Computed values

compound & symmetry & system & theory & static relative permittivity \\
\hline
Rb$_3$LuBr$_4$Cl$_2$ & No. 2 & - & DFT (r2SCAN) & 6.0 \\
Fr$_2$NbSeCl$_5$ & No. 107 & - & DFT (PBEsol) & 7.3 \\
RbAlAsH & No. 156 & - & DFT (PBEsol) & 9.6 \\
Au$_2$AsPO$_8$ & No. 5 & uniaxially strained by +3.6% along [010], zero transverse strain & DFT (r2SCAN) & 5.8 \\